Simulation summary

SiCl2N(CH3)2* → N(CH3)2* + SiCl2* on the Mo/Si-terminated tetragonal MoSi2(110) surface; rev-vdW-DF2; dTS(N-Si), breaking bond: 2.79 Å; modulus of the imaginary harmonic frequency of the transition structure on a rigid slab: 249 1/cm; net Bader charge of the adsorbate at the transition state: -0.56 e; ZPE correction to the forward barrier: -0.04 eV
reaction SiH3N(CH3)2* → N(CH3)2* + SiH3* on Ni-terminated δ-Ni2Si(100) (axes b < a < c) precovered with 2.9 PF3 per nm², slab area 1.05 × 10⁻¹⁴ cm² per cell; rev-vdW-DF2; dTS(N-Si), breaking bond: 2.16 Å; modulus of the imaginary harmonic frequency of the transition structure on a rigid slab: 192 1/cm; net Bader charge of the adsorbate at the transition state: -0.07 e; ZPE correction to the forward barrier: 0.02 eV